Computed values

Calculations on Ti6Nb4CoPd [I4/mmm] with MACE-MPA-0 (machine-learned potential) yield a ΔEf of -0.13 eV atom⁻¹.